With DD-RSH-CAM with spin-orbit coupling, we obtain for rubidium tungstate (Rb2WO4) (space group C2/m) a calculated excess of the least direct gap over the band gap by DD-RSH-CAM of 0.14 eV. With DD-RSH-CAM with spin-orbit coupling, we obtain for Ba3GaN3 (space group P63/m) a calculated excess of the least direct gap over the band gap by DD-RSH-CAM of 0.11 eV. With DD-RSH-CAM with spin-orbit coupling, we obtain for CdMg2Se2Te (space group Cmc21) a calculated excess of the least direct gap over the band gap by DD-RSH-CAM of 0.00 eV. Calculations on lithium gallium selenide (LiGaSe2) (space group Pna21) with DD-RSH-CAM with spin-orbit coupling yield a calculated excess of the least direct gap over the band gap by DD-RSH-CAM of 0.00 eV. With DD-RSH-CAM, we obtain for orthorhombic perovskite calcium titanate a calculated excess of the least direct gap over the band gap by DD-RSH-CAM of 0.00 eV. Calculations on AlGaO3 (space group Pna21) with DD-RSH-CAM with spin-orbit coupling yield a calculated excess of the least direct gap over the band gap by DD-RSH-CAM of 0.00 eV. With DD-RSH-CAM with spin-orbit coupling, we obtain for AsSe2 (space group P21) a calculated excess of the least direct gap over the band gap by DD-RSH-CAM of 0.05 eV. With DD-RSH-CAM with spin-orbit coupling, we obtain for As2CaHfO8 (space group C2/m) a calculated excess of the least direct gap over the band gap by DD-RSH-CAM of 0.06 eV. Calculations on chalcopyrite zinc silicon arsenide with DD-RSH-CAM with spin-orbit coupling yield a calculated excess of the least direct gap over the band gap by DD-RSH-CAM of 0.00 eV. Calculations on Cu4HfTe4 (space group I-42m) with DD-RSH-CAM with spin-orbit coupling yield a calculated excess of the least direct gap over the band gap by DD-RSH-CAM of 0.24 eV. With DD-RSH-CAM with spin-orbit coupling, we obtain for O7Sb3Ta (space group P1) a calculated excess of the least direct gap over the band gap by DD-RSH-CAM of 0.06 eV. Calculations on defect chalcopyrite zinc thiogallate with DD-RSH-CAM with spin-orbit coupling yield a calculated excess of the least direct gap over the band gap by DD-RSH-CAM of 0.00 eV.